## As3 Ba1 Mo3 (space group P63/m)
r2SCAN results
interband ε2 (3 eV): 12
interband ε2 (5 eV): 13

## Al3 B10 Mg2 (space group P6/mmm)
r2SCAN results
interband ε2 (0.5 eV): 6.0
interband ε2 (0.75 eV): 60
interband ε2 (1 eV): 20
interband ε2 (1.25 eV): 8.5
interband ε2 (1.5 eV): 5.2
interband ε2 (2 eV): 6.5

## P2 Pd7 Sc1 (space group I4/mmm)
r2SCAN results
interband ε2 (3 eV): 12
interband ε2 (5 eV): 8.5

## In3 Pd1 Ru2 Sc3 (space group P-62m)
r2SCAN results
interband ε2 (3 eV): 15
interband ε2 (5 eV): 6.9

## C1 Ni1 Zr1 (space group P-62m)
r2SCAN results
interband ε2 (0.5 eV): 53
interband ε2 (0.75 eV): 31
interband ε2 (1 eV): 28
interband ε2 (1.25 eV): 27
interband ε2 (1.5 eV): 19
interband ε2 (2 eV): 19

## Ca1 Ir1 Pt1 (space group Imma)
r2SCAN results
interband ε2 (0.5 eV): 49
interband ε2 (0.75 eV): 55
interband ε2 (1 eV): 46
interband ε2 (1.25 eV): 47
interband ε2 (1.5 eV): 46
interband ε2 (2 eV): 23

## As3 La4 Se1 (space group I4/mmm)
r2SCAN+rVV10 results
interband ε2 (0.5 eV): 2.2
interband ε2 (0.75 eV): 0.59
interband ε2 (1 eV): 0.27
interband ε2 (1.25 eV): 0.34
interband ε2 (1.5 eV): 1.5
interband ε2 (2 eV): 6.4

## La1 Se6 Y5 (space group C2/m)
r2SCAN results
interband ε2 (0.5 eV): 13
interband ε2 (0.75 eV): 4.4
interband ε2 (1 eV): 2.9
interband ε2 (1.25 eV): 2.3
interband ε2 (1.5 eV): 2.1
interband ε2 (2 eV): 2.3